Computed values

bismuth selenoiodide (BiSeI) in P2₁/m
functional: mBEEF
electron effective mass m*: 0.28 mₑ

ordered Ba₀.₂₅Ca₀.₇₅GeO₃ in Pm, biaxial ε∥ = -2.4%, (100) plane
functional: PBEsol
average in-plane normal stress (+ tensile, − compressive): -9.125 GPa